Simulation summary

Ba2ZnBiN(10-1) in P2_1/m
functional: r2SCAN+rVV10
γ_surf: 0.56 J m⁻²

Sc3BeBi(111) in Pm-3m
functional: r2SCAN+rVV10
γ_surf: 1.41 J m⁻²